Cs2SiS3 [C2/m, monoclinic] (+3% uniaxial strain along [100]) was studied in r2SCAN meta-GGA (remark: doubtful), where its directional harmonic mean hole mass ⟨1/m_h*⟩⁻¹ equals 2.312 m0.